DFT results

formula  system  method  remark  reaction energy (from the separated reactants to the adsorbed products) [eV]
Ru (0001), bare  reaction MoO2Cl2 → MoOCl2* + O* at a full inhibitor layer of acetic acid (bound by AcOH → C2H3O2* + ½ H2; 7.6 per nm²), less one molecule per cell,, 1.57 nm² cell  optB88-vdW//r2SCAN+rVV10  not checked against measurements  -0.27
Mo (110), bare  reaction [C5H4N]* + Hf(NMe2)4 → NMe2* + [C5H4N]Hf(NMe2)3* (Hf(NMe2)4 = tetrakis(dimethylamido)hafnium) at a full inhibitor layer of pyridine (bound by pyridine → C5H4N* + ½ H2; 4.6 per nm²), less one molecule per cell,, 1.54 nm² cell  r2SCAN+rVV10  not checked against measurements  -0.54